Calculated properties

amorphous multicomponent oxide with In, Ga and Zn cations in a mole ratio of 5:1:6, O atom (neighbours Zn at 1.91 Å (which has 4 O), In at 2.15 Å (5 O), In at 2.35 Å (6 O), In at 2.43 Å (6 O); 2.79 Å from the defect) at an O vacancy (charge +2; the missing O was bonded to 2 In and 2 Zn; nearest metals Zn at 1.9 Å, In at 2.2 Å, In at 2.3 Å, Zn at 2.6 Å and Ga at 3.2 Å) | r2SCAN meta-GGA (remark: not checked against measurements; a learned potential made the glass; without the cell's charged background, about 0.2 eV higher per unit of positive charge; with the core hole its sign may differ) | initial-state oxygen 1s core-electron binding energy minus its mean value in the film without defects: -0.13 eV | initial-state oxygen 1s core-electron binding energy minus that of the same atom without the defect: 0.30 eV
amorphous ternary oxide containing indium and gallium in a mole ratio of 1 to 2, O vacancy (charge +2) | r2SCAN meta-GGA (remark: not checked against measurements; a learned potential made the glass; without the cell's charged background, about 0.2 eV higher per unit of positive charge; with the core hole its sign may differ; some sites include a lasting rearrangement of the glass) | initial-state O 1s core-level shift (CLS) in binding energy versus the same atoms in the pristine host, averaged first over O within a 4 Å radius of the defect and then over 8 defect sites: 0.20 eV | initial-state O 1s binding energy shift (averaged over O atoms within 4 Å of the defect, relative to the same atoms in the defect-free structure, minimum of 8 sites): -0.03 eV | initial-state O 1s BE shift (avg. over O within 4 Å of the defect vs. same atoms without it, max. of 8 sites): 0.33 eV
amorphous ternary oxide containing indium and gallium in a mole ratio of 1 to 1, O atom (bonded to 1 In and 2 Ga; 3.63 Å from the defect) at interstitial H (charge -1; as H on metal; nearest metals In at 1.8 Å, Ga at 2.7 Å, In at 2.8 Å, Ga at 2.9 Å and Ga at 3.1 Å) | r2SCAN meta-GGA (remark: not checked against measurements; a learned potential made the glass; usually not the lowest form at this charge; without the cell's charged background, about 0.2 eV higher per unit of positive charge; with the core hole its sign may differ) | initial-state oxygen 1s core-electron binding energy minus its mean value in the film without defects: 0.25 eV | initial-state oxygen 1s core-electron binding energy minus that of the same atom without the defect: -0.06 eV
amorphous InGaZnO4 (cooled at 3 K/ps), O atom (bonded to 1 In, 1 Ga and 1 Zn; 2.96 Å from the defect) at an O vacancy holding two H (charge +2; as one H on metal and a hydroxyl; the missing O was bonded to 1 In, 1 Ga and 1 Zn; nearest metals In at 2.0 Å, Ga at 2.0 Å, Zn at 2.5 Å, Zn at 2.9 Å and Ga at 2.9 Å) | r2SCAN meta-GGA (remark: not checked against measurements; a learned potential made the glass; without the cell's charged background, about 0.2 eV higher per unit of positive charge; with the core hole its sign may differ) | initial-state oxygen 1s core-electron binding energy minus its mean value in the film without defects: 0.25 eV | initial-state oxygen 1s core-electron binding energy minus that of the same atom without the defect: -0.03 eV
amorphous In-Ga-Zn oxide (In:Ga:Zn = 10:1:1), O atom (bonded to 4 In; 3.16 Å from the defect) at an O vacancy (charge +2; the missing O was bonded to 4 In; nearest metals In at 2.3 Å, In at 2.4 Å, In at 2.4 Å, In at 2.8 Å and In at 3.4 Å) | r2SCAN meta-GGA (remark: not checked against measurements; a learned potential made the glass; without the cell's charged background, about 0.2 eV higher per unit of positive charge; with the core hole its sign may differ) | initial-state oxygen 1s core-electron binding energy minus its mean value in the film without defects: 0.47 eV | initial-state oxygen 1s core-electron binding energy minus that of the same atom without the defect: 0.21 eV
amorphous In-Zn oxide (In:Zn = 2:1), O atom (bonded to 3 In and 1 Zn; 3.18 Å from the defect) at an O vacancy (charge +2; the missing O was bonded to 3 In; nearest metals In at 2.2 Å, In at 2.2 Å, In at 2.8 Å, In at 3.3 Å and In at 3.6 Å) | r2SCAN meta-GGA (remark: not checked against measurements; a learned potential made the glass; includes a lasting rearrangement of the glass; without the cell's charged background, about 0.2 eV higher per unit of positive charge; with the core hole its sign may differ) | initial-state oxygen 1s core-electron binding energy minus its mean value in the film without defects: 0.44 eV | initial-state oxygen 1s core-electron binding energy minus that of the same atom without the defect: 0.48 eV
a-In2O3, O atom (bonded to 4 In; 2.78 Å from the defect) at interstitial H (charge +1; as a hydroxyl; nearest metals In at 2.5 Å, In at 2.6 Å, In at 2.7 Å, In at 2.7 Å and In at 2.7 Å) | r2SCAN meta-GGA (remark: not checked against measurements; a learned potential made the glass; without the cell's charged background, about 0.2 eV higher per unit of positive charge; with the core hole its sign may differ) | initial-state oxygen 1s core-electron binding energy minus its mean value in the film without defects: 0.21 eV | initial-state oxygen 1s core-electron binding energy minus that of the same atom without the defect: -0.19 eV
amorphous multicomponent oxide with In, Ga and Zn cations in a mole ratio of 1:3:2, O atom (bonded to 2 In and 1 Ga; 2.90 Å from the defect) at an O vacancy holding two H (charge +2; as one H on metal and a hydroxyl; the missing O was bonded to 2 In and 1 Ga; nearest metals Ga at 1.9 Å, In at 2.1 Å, In at 2.2 Å, Ga at 3.2 Å and Ga at 3.2 Å) | r2SCAN meta-GGA (remark: not checked against measurements; a learned potential made the glass; without the cell's charged background, about 0.2 eV higher per unit of positive charge; with the core hole its sign may differ) | initial-state oxygen 1s core-electron binding energy minus its mean value in the film without defects: -0.38 eV | initial-state oxygen 1s core-electron binding energy minus that of the same atom without the defect: 0.12 eV